Calculated properties

- wurtzite GaN [P63mc], Ge on Ga's site next to Li on Ga's site, charge 0, spin 1/2, about Cs symmetry, nucleus: Ga with 4 N at 1.93 to 1.95 Å, 1.94 Å from the atom with the most spin: PBEsol on HSE06 geometries ⁶⁹Ga quadrupole coupling constant 11.7 MHz, Voronoi spin population of the atom 0.000 electrons
- β-Ga2O3 [C2/m, monoclinic], Si_Ga–Zn_Ga complex, charge +1, spin 1/2, on the Ga site with 4 O at a mean 1.84 Å and the Ga site with 4 O at a mean 1.84 Å, about C1 symmetry, nucleus: Ga with 6 O at 1.93 to 2.07 Å, 2.03 Å from the atom with the most spin: DD-PBE0 on HSE06 geometries ⁶⁹Ga quadrupole coupling constant 11.6 MHz, Voronoi spin population of the atom -0.006 electrons